Calculated properties

Formula & Method & Remark & log10(k_max / s⁻¹) at 300 °C in 100 Pa N2, with k_max an upper bound on the rate constant \\
\hline
the gas-phase reaction Ni(CH2CHCH2)Cp → NiHCp + CH2CCH2 & transition-state theory on CCSD(T)//PBE0-D3(BJ) with Lindemann falloff & the same calculation in ωB97M-V missed its lab check on main-group rates; the saddle lies below the separated products; a large T1 diagnostic; the program warned about an electronic state; a bond opens before this saddle, over an unknown barrier; the products need a change of spin & -8.2 \\
gas-phase reaction cyclo[C(CHCHO)CHCHCHCH] → cyclo[C(CHCO)CHCHCHCH] + H & a collision-limit estimate on ωB97M(2)//PBE0-D3(BJ) with Lindemann falloff & not checked against measurements & -11.4 \\